{"compound": "TiZrSc14", "space_group": "Amm2, no. 38", "method": "r2SCAN meta-GGA", "Bader partial charge averaged over Zr sites [e]": -2.70, "Bader partial charge averaged over Ti sites [e]": -1.90}
{"compound": "La4PS3", "space_group": "I4/mmm, no. 139", "method": "r2SCAN+rVV10", "real permittivity ε′ at 633 nm": 0.34, "Im(ε) at 633 nm": 1.5}
{"compound": "CrYKCl6", "space_group": "C2/c, no. 15", "method": "r2SCAN+U+rVV10", "principal component of the electric field gradient at the chromium site [×10²¹ V/m²]": -7.91, "η of the EFG at Cr": 0.00, "absolute value of the nuclear quadrupole coupling constant of chromium [MHz]": 28.7, "highest zero-field quadrupole resonance frequency of the Cr nuclei [MHz]": 14.3}
{"compound": "U2Cs2S5", "space_group": "Cmce, no. 64", "method": "r2SCAN+rVV10", "electron DOS effective mass [mₑ]": 5.9, "effective density of states in the conduction band at 300 K [cm⁻³]": 3.6e+20, "energy difference from the first conduction band to the next with the same spin [eV]": 0.01, "hole effective mass [mₑ]": 11, "hole density-of-states effective mass [mₑ]": 6.8, "effective density of states in the valence band at 300 K [cm⁻³]": 4.4e+20}
{"compound": "Ba4N12Te", "space_group": "R-3", "method": "r2SCAN meta-GGA", "mean atomic volume [Å3/atom]": 19.9}
{"compound": "inverse spinel Co2NiO4", "space_group": "Imma, no. 74", "method": "r2SCAN+U", "dNN(Co–O) [Å]": 1.90, "dNN(Ni–O) [Å]": 1.94}
{"compound": "Au2CaGeSe2S2", "space_group": "C2, no. 5", "method": "r2SCAN+rVV10", "in-plane me* [mₑ]": 0.26, "electron DOS effective mass [mₑ]": 0.33, "effective density of states in the conduction band at 300 K [cm⁻³]": 4.8e+18, "energy of the next conduction band above the lowest one [eV]": 1.33, "hole effective mass [mₑ]": 0.60, "in-plane hole effective mass [mₑ]": 0.65}
{"compound": "Mg5CaS6", "space_group": "C2/m, no. 12", "method": "r2SCAN meta-GGA", "slope of Eg versus pressure [meV/GPa]": 28.8, "calculated bandgap volume deformation potential αV [eV]": -2.17, "calculated aV (lowest direct gap) [eV]": -2.87, "bulk modulus B [GPa]": 75.4}
{"compound": "Co8HfSc3", "space_group": "R3m, no. 160", "method": "r2SCAN meta-GGA", "N(EF) [per eV per atom]": 0.96}
{"compound": "PaCeAsN2", "space_group": "I4mm, no. 107", "method": "r2SCAN shifted to the HSE06 gap", "calculated excess of the optical onset over the energy gap [eV]": 0.14, "optical absorption edge at 10 μm⁻¹ (direct transitions only) [eV]": 1.03, "direct absorption coefficient at 589 nm [per μm]": 45, "η_max of an ideal 0.5 μm thick solar cell (direct transitions only) [%]": 19.9}
{"compound": "Sc3ZrCo4", "space_group": "P4/mmm", "method": "r2SCAN meta-GGA", "magnetic moment on the zirconium atom [μB]": -0.37, "magnetic moment on the cobalt atom [μB]": 1.20}
{"compound": "C10H16O4", "space_group": "P-1, no. 2", "method": "r2SCAN+rVV10", "mean atomic volume [Å3/atom]": 7.4}
{"compound": "K2RbAsCl6", "space_group": "R3, no. 146", "method": "r2SCAN + SOC", "valence-band spin splitting Δv [meV]": 0.00, "conduction-band split-off energy [eV]": 0.23, "SOC-induced conduction-band spin splitting [meV]": 10, "spin-splitting coefficient αCB [eV Å]": 0.11}
{"compound": "CHA-type SiO2", "method": "r2SCAN meta-GGA", "principal component of the electric field gradient at the silicon site [×10²¹ V/m²]": -0.89, "η of the EFG at Si": 0.94}
{"compound": "3R-WS2", "space_group": "R3m, no. 160", "method": "r2SCAN+rVV10", "Bader partial charge averaged over W sites [e]": 1.45, "Bader partial charge averaged over S sites [e]": -0.73}
{"compound": "InPd2Sb", "space_group": "P-6m2, no. 187", "method": "r2SCAN meta-GGA", "formation energy from the elements [eV atom⁻¹]": -0.48}
{"compound": "Cs2PaI8", "space_group": "C2/m", "method": "r2SCAN+rVV10", "mean atomic volume [Å3/atom]": 54.7}
{"compound": "Nb5Al2Sb", "space_group": "I4/mcm", "method": "r2SCAN meta-GGA", "N(EF) [per eV per atom]": 0.29}
{"compound": "Gd2SCl4", "space_group": "C2/c, no. 15", "method": "r2SCAN meta-GGA", "energy difference from the first conduction band to the next with the same spin [eV]": 0.00, "hole effective mass [mₑ]": 3.3, "hole density-of-states effective mass [mₑ]": 6.2, "effective density of states in the valence band at 300 K [cm⁻³]": 3.8e+20, "E(VB) − E(VB−1) in the spin channel of the valence-band maximum [eV]": 0.00}
{"compound": "C2H8Cl3MnN", "space_group": "P21/c, no. 14", "method": "r2SCAN+rVV10", "C 2p orbital occupancy per atom": 3.1, "centre of gravity of the occupied C 2p states with respect to the top of the valence band [eV]": -5.59, "Cl 3p orbital occupancy per atom": 5.7, "centre of gravity of the occupied Cl 3p states with respect to the top of the valence band [eV]": -2.63}
{"compound": "AlPt2MgLa", "space_group": "I-4m2, no. 119", "method": "r2SCAN meta-GGA", "bare Drude plasma energy [eV]": 4.79, "smallest principal Drude plasma energy ħω_p [eV]": 4.21, "lowest-energy plasmon [eV]": 12.29, "localized surface plasmon resonance quality factor −ε1/ε2 at 633 nm": 0.71, "solar absorptance of an opaque sample [%]": 35, "daylight transmission at 10 nm thickness [%]": 41}
{"compound": "Rh4La3Ge4", "space_group": "Immm, no. 71", "method": "r2SCAN meta-GGA", "absorption cross section per unit volume of a small sphere in water from 400 to 700 nm [μm²/μm³]": 17, "absorption cross section per unit volume of a small sphere in water from 700 to 1350 nm [μm²/μm³]": 5.7}
{"compound": "TiHfO4", "space_group": "P-1, no. 2", "method": "r2SCAN meta-GGA", "Pugh's ratio B/G": 2.43, "compressional wave velocity [km s⁻¹]": 6.19, "vt [km s⁻¹]": 3.19, "average elastic wave velocity vm [km s⁻¹]": 3.57, "Debye temperature [K]": 480, "κL,min [W/m-K]": 1.4}
{"compound": "Ti2NdLiO6", "space_group": "Pmc21, no. 26", "method": "r2SCAN meta-GGA", "dNN(Ti–O) [Å]": 1.82, "dNN(Li–O) [Å]": 2.06, "dNN(Nd–O) [Å]": 2.37}
{"compound": "Rb5Hg19", "space_group": "I4/m", "method": "r2SCAN meta-GGA", "N(EF) [per eV per atom]": 0.31}
{"compound": "Au3MgSr2Sb4", "space_group": "P-4m2, no. 115", "method": "r2SCAN+rVV10", "calculated band gap with SOC [eV]": 0.00}
{"compound": "Cu2Ir3", "space_group": "R-3m, no. 166", "method": "r2SCAN meta-GGA", "shear elastic modulus [GPa]": 130, "Young's modulus of elasticity [GPa]": 337, "Poisson's ratio": 0.30, "ρ [g/cm³]": 17.5, "bulk modulus B [GPa]": 276, "elastic anisotropy (universal index)": 0.79}
{"compound": "AlMg", "space_group": "I41/a, no. 88", "method": "r2SCAN meta-GGA", "Al 3p orbital occupancy per atom": 3.0, "occupied Al 3p band centre relative to EF [eV]": -2.99}
{"compound": "CaIrAs", "space_group": "Cmcm", "method": "r2SCAN meta-GGA", "Bader partial charge averaged over Ca sites [e]": 1.37, "Bader partial charge averaged over Ir sites [e]": -0.70, "Bader partial charge averaged over As sites [e]": -0.67}
{"compound": "BiCa3P", "space_group": "R-3c, no. 167", "method": "r2SCAN+rVV10", "absolute value of the nuclear quadrupole coupling constant of bismuth [MHz]": 153, "highest zero-field quadrupole resonance frequency of the Bi nuclei [MHz]": 25.5, "principal component of the electric field gradient at the phosphorus site [×10²¹ V/m²]": -0.42, "η of the EFG at P": 0.00}
{"compound": "SnAlZr4N2", "space_group": "P-6m2, no. 187", "method": "r2SCAN meta-GGA", "reflectance dip wavelength [nm]": 670, "dip reflectivity R_dip [%]": 49}
{"compound": "In4Te3Se", "space_group": "Pmn21", "method": "r2SCAN + SOC", "electronic band gap at the r2SCAN+SOC level [eV]": 0.19}